triclinic C9H8ClN9O6 (space group P-1, No. 2) by r2SCAN+rVV10 shifted to the HSE06 gap => index of refraction at 589 nm for light polarized 39° from the c-axis 1.69, index of refraction at 589 nm for light polarized 52° from the c-axis 1.99, n (λ = 589 nm, E at 38° to b) 2.56